DFT results

compound	symmetry	method	energy separation between the two highest valence bands [eV]
monoclinic Ca3SbP	C2/m	r2SCAN+rVV10	0.58
rhombohedral CsRbTc2O8	R-3m	DFT (r2SCAN)	0.00
Rb2PtI2Br4	I4/mmm	r2SCAN+rVV10	0.00
triclinic DyWO4Br	P-1	DFT (r2SCAN)	0.54
half-Heusler VCoSn	-	DFT (r2SCAN)	0.00
BHSe	C2/m	r2SCAN+rVV10	0.02
tetragonal Al2Se5	I4/m	r2SCAN+rVV10	0.13
rhombohedral FrSmO2	R-3m	DFT (r2SCAN)	0.08
trigonal NaLiPbF6	P-31c	DFT (r2SCAN)	0.00
rhombohedral AcHAt2	R3m	r2SCAN+rVV10	0.05
cubic Mg3HgTe4	P-43m	r2SCAN+rVV10	0.00
monoclinic CsScP2SeS6	C2	r2SCAN+rVV10	0.28
orthorhombic Dy3BiO7	Cmcm	DFT (r2SCAN)	0.03
Ag6Mo10O33	P-1	DFT (r2SCAN)	0.01
tetragonal AgBiF4	I41md	DFT (r2SCAN)	0.00
monoclinic Na2LiBO3	C2	DFT (r2SCAN)	0.04
C3H5BrN2O	P21/c	r2SCAN+rVV10	0.00
Cs3LaSm2S6	C2/m	r2SCAN+rVV10	0.00
C10H4S4	C2221	r2SCAN+rVV10	0.00
monoclinic C18H18O2S2	P21/c	r2SCAN+rVV10	0.00
triclinic HgIn2Se3S	P1	r2SCAN+rVV10	0.01
triclinic C8H11N4NaO8	P-1	r2SCAN+rVV10	0.07
tetragonal Bi2PoO4Se	P4/mmm	DFT (r2SCAN)	0.16
triclinic Sc11Nb3O24	P1	DFT (r2SCAN)	0.02
Tl3Pm2TbTe6	C2/m	r2SCAN+rVV10	0.90
monoclinic Ba2S3	Cm	r2SCAN+rVV10	0.26
PrNdGeI2	P3m1	r2SCAN+rVV10	0.00
CdIn2Cl4	Pbam	r2SCAN+rVV10	0.50
hexagonal Cs2K3CuAs2	P63/mmc	r2SCAN+rVV10	0.00
RbK2LiH4	Cmcm	DFT (r2SCAN)	0.00
tetragonal HoAgTe2	P-421m	r2SCAN+rVV10	0.14
triclinic CuScW2O8	P-1	DFT (r2SCAN)	0.66